First-principles data

1. CuAu-ordered Ga2SbAs, neutral Sb vacancy, 32-atom cell, from the pure elements: PET-OMat-S (machine-learned potential) defect formation energy 2.23 eV
2. BaRuNiAs2 (space group I-4m2), neutral Ru vacancy, 25-atom cell, from the pure elements: MACE-MPA-0 (machine-learned potential) defect formation energy 0.77 eV